First-principles data

AuHf4GeN2 in P-6m2, hexagonal, Ga replacing Au (GaAu), 1/4 substitution by PBEsol (remark: doubtful) -> ΔE_sub -0.02 eV
NiAs-type SnPt in P63/mmc, hexagonal, Au replacing Sn (AuSn), 1/16 substitution by SevenNet-l3i5 (machine-learned potential) -> ΔE_sub 1.24 eV
CaAs2 in Pnma, Ge substituting for As (7-fold site), 1 in 16 by r2SCAN+rVV10 (remark: doubtful: it includes the strain energy of another functional's geometry) -> ΔE_sub 0.69 eV
copper aluminum telluride in I-42d, tetragonal, Cd replacing Cu (CdCu), 1/8 substitution by PET-OMat-S (machine-learned potential) -> ΔE_sub 0.24 eV
delafossite CuAlO2 in R-3m, Ag substituting for Cu, 1 in 16 by AM05 (remark: doubtful: it includes the strain energy of another functional's geometry) -> ΔE_sub 0.54 eV
SrRh6Sb3As in P-6m2, Pt substituting for Rh (11-fold site), 1 in 18 by MACE-MPA-0 (machine-learned potential) -> ΔE_sub 0.45 eV
ordered HfTa1.5Nb1.5C4 in C2/m, monoclinic, Mn replacing Hf (MnHf), 1/4 substitution by PBEsol -> ΔE_sub 3.56 eV
stannite Cu2ZnSiTe4 in I-42m, As substituting for Te, 1 in 16 by r2SCAN (remark: doubtful) -> ΔE_sub 0.49 eV
InZnPd2 in P4/mmm, tetragonal, Hg replacing In (HgIn), 1/8 substitution by PBEsol -> ΔE_sub 0.40 eV
Nb3HfO6 in R-3, rhombohedral, Se replacing O (SeO) (3-fold site), 1/24 substitution by N12 (remark: doubtful: it includes the strain energy of another functional's geometry) -> ΔE_sub 4.71 eV
GeSi7 in P2/c, C substituting for Ge, 1 in 4 by MACE-MPA-0 (machine-learned potential) -> ΔE_sub 1.41 eV
Sn2Pd9Pt in P4/mmm, tetragonal, In replacing Sn (InSn), 1/4 substitution by PBEsol -> ΔE_sub 0.21 eV
L11 CuPt in R-3m, rhombohedral, Bi replacing Cu (BiCu), 1/16 substitution by r2SCAN -> ΔE_sub 1.10 eV
CuCoF6 in R-3, rhombohedral, Rh replacing Co (RhCo), 1/4 substitution by PBEsol (remark: doubtful) -> ΔE_sub 0.33 eV
ordered Mg0.5Zn0.5S0.25Te0.75 in Pm, monoclinic, As replacing S (AsS), 1/4 substitution by HSE06 -> ΔE_sub 2.85 eV
trirutile VTa2O6, Ag replacing Ta (Ag_{Ta}), 1/8 substitution by HSE06 (remark: not the ground state; doubtful: it includes the strain energy of another functional's geometry) -> ΔE_sub 6.42 eV